Calculated properties

crystal & space group & case & method & remark & transverse orbital magnetoresistance Δρ/ρ (averaged over three axes, with field times mean free path at 100 T nm) [%] & transverse orbital magnetoresistance Δρ/ρ (averaged over three axes, with field times mean free path at 1000 T nm) [%] & longitudinal orbital magnetoresistance Δρ/ρ (averaged over three axes, with field times mean free path at 100 T nm) [%] & longitudinal orbital magnetoresistance Δρ/ρ (averaged over three axes, with field times mean free path at 1000 T nm) [%] \\
\hline
L12 Ni$_3$Sn & - & geometry optimized at the r²SCAN level & HSE06 + Boltzmann transport with a constant mean free path & not checked against measurements & 1.9 & 85 & 1.4 & 42 \\
Cs$_5$Hg$_{19}$ & I4/m & geometry optimized at the r²SCAN level & LAK + Boltzmann transport with a constant mean free path & not checked against measurements & 6.8 & 100 & 2.6 & 28 \\
BaSi & Cmcm & DFT-r2SCAN optimised structure, c$_0$ < a$_0$ < b$_0$ & r2SCAN + Boltzmann transport with a constant mean free path & not checked against measurements & 2.3 & 110 & 0.31 & 4.2 \\
CuS$_2$ & Pa-3 & geometry optimized at the r²SCAN level & PBEsol + Boltzmann transport with a constant mean free path & not checked against measurements & 0.63 & 19 & 0.21 & 3.1 \\
CSb$_3$Zr$_5$ & P6$_3$/mcm & geometry optimized at the r²SCAN level & HSE06 + Boltzmann transport with a constant mean free path & not checked against measurements & 4.6 & 100 & 2.7 & 42 \\
Ga$_2$LuNi & Cmcm & r²SCAN geometry, a < c < b setting & PBEsol + Boltzmann transport with a constant mean free path & not checked against measurements & 1.4 & 26 & 0.37 & 8.9 \\
Al$_2$La$_5$Ru$_3$ & I2$_1$3 & geometry optimized at the r²SCAN level & PBEsol + Boltzmann transport with a constant mean free path & not checked against measurements & 2.6 & 76 & 1.2 & 23 \\
epsilon-NTa & P-62m & geometry optimized at the r²SCAN level & LAK + Boltzmann transport with a constant mean free path & not checked against measurements & 0.34 & 23 & 0.026 & 1.1 \\
TiP-type AsZr & - & geometry optimized at the r²SCAN level & LAK + Boltzmann transport with a constant mean free path & not checked against measurements & 4.0 & 98 & 2.1 & 33 \\
skutterudite-type NiP$_3$ & - & geometry optimized at the r²SCAN level & PBEsol + Boltzmann transport with a constant mean free path & not checked against measurements & 3.3 & 76 & 1.3 & 25 \\
NiBi2 & C2/m & r2SCAN structure, axes b < c < a & r2SCAN + Boltzmann transport with a constant mean free path & not checked against measurements & 2.1 & 59 & 1.1 & 26 \\
NSn$_3$Zr$_5$ & P6$_3$/mcm & geometry optimized at the r²SCAN level & LAK + Boltzmann transport with a constant mean free path & not checked against measurements & 4.3 & 110 & 1.7 & 23 \\
La$_3$Ni$_3$Zn & Cmcm & r²SCAN geometry, a < b < c setting & LAK + Boltzmann transport with a constant mean free path & not checked against measurements & 3.4 & 69 & 1.5 & 20 \\
AgAlLi$_2$ & F-43m & geometry optimized at the r²SCAN level & r2SCAN+SOC + Boltzmann transport with a constant mean free path & not checked against measurements & 0.47 & 17 & 0.25 & 8.7 \\
L10 GaTi & - & geometry optimized at the r²SCAN level & PBEsol + Boltzmann transport with a constant mean free path & not checked against measurements & 0.57 & 20 & 0.31 & 8.6 \\
AgPbY & P-62m & geometry optimized at the r²SCAN level & r2SCAN+SOC + Boltzmann transport with a constant mean free path & not checked against measurements & 3.7 & 110 & 1.1 & 18 \\
Al$_2$BaSi$_2$ & Cmcm & r²SCAN geometry, a < c < b setting & PBEsol + Boltzmann transport with a constant mean free path & not checked against measurements & 3.5 & 76 & 1.7 & 18 \\
SnNbS2 & P63/mmc & r2SCAN structure & r2SCAN+SOC + Boltzmann transport with a constant mean free path & not checked against measurements & 1.5 & 27 & 0.17 & 1.4 \\
Al$_2$Ru & I4/mmm & geometry optimized at the r²SCAN level & r2SCAN + Boltzmann transport with a constant mean free path & not checked against measurements; its Fermi surface is small, so slight doping could change this greatly; it has a gap, or nearly one, in some functional, so may be no metal & 4.0 & 280 & 0.24 & 3.9 \\
Ge$_3$Ta$_5$ & I4/mcm & geometry optimized at the r²SCAN level & PBEsol + Boltzmann transport with a constant mean free path & not checked against measurements & 4.2 & 76 & 2.1 & 31 \\
B$_2$La$_3$N$_4$ & Immm & r²SCAN geometry, a < b < c setting & HSE06 + Boltzmann transport with a constant mean free path & not checked against measurements & 0.40 & 16 & 0.099 & 5.4 \\
Zr3In & Pm-3m & r2SCAN structure & PBEsol + Boltzmann transport with a constant mean free path & not checked against measurements & 1.6 & 31 & 0.85 & 11 \\
CsCl-type RhIn & Pm-3m & r2SCAN structure & r2SCAN+SOC + Boltzmann transport with a constant mean free path & not checked against measurements; the lattice has imaginary phonons at 295 K in one or more functionals & 0.74 & 28 & 0.085 & 2.0 \\
CTi$_2$Tl MAX phase & - & geometry optimized at the r²SCAN level & r2SCAN + Boltzmann transport with a constant mean free path & not checked against measurements & 1.3 & 38 & 0.19 & 4.1 \\
Ag$_2$InMg & Fm-3m & geometry optimized at the r²SCAN level & LAK + Boltzmann transport with a constant mean free path & not checked against measurements; the lattice has imaginary phonons at 295 K in one or more functionals & 1.1 & 25 & 0.49 & 16 \\
GaLuPd & Pnma & r2SCAN-relaxed structure, b < a < c & PBEsol + Boltzmann transport with a constant mean free path & not checked against measurements & 2.3 & 51 & 1.3 & 21 \\
Hf2S & P63/mmc & r2SCAN structure & r2SCAN + Boltzmann transport with a constant mean free path & not checked against measurements & 0.46 & 22 & 0.094 & 3.9 \\
hexagonal HfPRu & - & geometry optimized at the r²SCAN level & r2SCAN+SOC + Boltzmann transport with a constant mean free path & not checked against measurements & 2.5 & 56 & 1.1 & 24 \\
Al$_3$Si$_2$Y$_2$ & C2/m & crystal structure from r²SCAN, cell edges b, c, a in order of increasing length & r2SCAN+SOC + Boltzmann transport with a constant mean free path & not checked against measurements & 1.4 & 45 & 0.95 & 32 \\
BaNi$_2$P$_4$ & Immm & r²SCAN geometry, a < b < c setting & HSE06 + Boltzmann transport with a constant mean free path & not checked against measurements & 1.1 & 44 & 0.25 & 8.4 \\
L12 LaPd$_3$ & - & geometry optimized at the r²SCAN level & r2SCAN + Boltzmann transport with a constant mean free path & not checked against measurements & 0.18 & 12 & 0.23 & 14 \\
In$_3$Pt$_2$ & P-3m1 & geometry optimized at the r²SCAN level & PBEsol + Boltzmann transport with a constant mean free path & not checked against measurements & 1.0 & 31 & 0.52 & 12 \\